amorphous SiO₂ with 4.1 OH/nm², dicarbonyl(methylcyclopentadienyl)(nitrosyl)molybdenum adsorbed on a full inhibitor layer of (dimethylamino)trimethylsilane (bound by SiMe3(NMe2) + H* → SiC3H9* + C2H7N; 2.8 per nm²), 1.45 nm² periodic slab model by transition-state theory on HSE06-D3(BJ)//r²SCAN+rVV10 (remark: not checked against measurements; one patch of a glass that a learned potential made; the slab has a lower form; with estimated vibrations) → log10 k_des (k_des in s⁻¹) for desorption of the intact molecule at 150 °C 11.5, log10 k_des (k_des in s⁻¹) for desorption of the intact molecule at 250 °C 12.8